SnPbMg2Se2Te2 (space group P3m1), 1 + 1 superlattice; GLLB-SC (remark: doubtful); CBM effective mass: 0.38 m_0
NbS₂ (space group P6₃/mmc, hexagonal); MGGAC; electronic density of states near the Fermi level (within about 0.4 eV): 0.584 states/eV per atom
LiMgIr₄Sn₄ (space group Pmm2, orthorhombic), 1 + 1 superlattice; MACE-MPA-0 (machine-learned potential); bulk elastic modulus: 119 GPa
NbCoSi (space group F4̄3m, cubic); MS2 (remark: doubtful: it includes the strain energy of another functional's geometry); ΔE_f: -0.55 eV atom⁻¹
In₂SeS (space group P4/mmm, tetragonal), 1 + 1 superlattice; r²SCAN; average volume per atom: 23.8 Å³ per atom
La₂Rh₄Si₄ON (space group P4/mmm, tetragonal), 1 + 1 superlattice; optB88-vdW; electronic density of states near the Fermi level (within about 0.4 eV): 0.410 states/eV per atom
LaScAl₄ (space group F4̄3m, cubic), 1 + 1 superlattice; GGA-PBEsol; Debye temperature from elastic constants: 403.1 K; Γ-point frequency of the computational cell's topmost phonon branch: 381.6 1/cm
Ru2Si (space group Pnma); GGA-PBEsol; ΔE_f: -0.43 eV atom⁻¹
ZnSnO₃, freestanding sheet, two layers, parallel, O over O; r2SCAN+D3(BJ); lattice parameter a: 3.243 Å; mean NN distance: 2.013 Å; geometric thickness (center to center of the outermost atoms): 11.99 Å; centre-to-centre interlayer spacing: 7.628 Å
RbCN (space group R3m); GGA-PBEsol; ΔE_f: -0.21 eV atom⁻¹; vs experiment: RbCN (Fm-3m): formation enthalpy -0.404 eV/atom (298.15 K)
zinc-blende ScN (space group F4̄3m, cubic); SevenNet-0 (machine-learned potential); longitudinal acoustic velocity (polycrystalline average): 8.053 km/s; polycrystalline transverse sound velocity: 3.868 km/s; Debye temperature from elastic constants: 528.7 K; vs experiment: ScN (Fm-3m): Debye temperature 721 K
Ca₂GeSiN₄ (space group I4̄, tetragonal); optPBE-vdW; average volume per atom: 12.9 Å³ per atom